{"compound": "bare W(110) slab", "system": "reaction HfCl4 → HfCl3* + Cl* at a full inhibitor layer of 1,2,4-triazole (bound by triazole → C2H3N3*; 2.7 per nm²), less one molecule per cell,, 1.48 nm² of surface per supercell", "method": "r2SCAN+rVV10", "remark": "an unconfirmed saddle", "Bader charge of the reacting W atom at the transition state [e]": 0.18, "Bader charge of the reacting Hf atom at the transition state [e]": 2.10, "Bader charge of the reacting Cl atom at the transition state [e]": -0.65}